Simulation summary

ZrAgZn2 [P4/mmm] by HSE06 hybrid DFT (remark: doubtful) => mean carrier speed at the Fermi energy 3.836 10⁵ m/s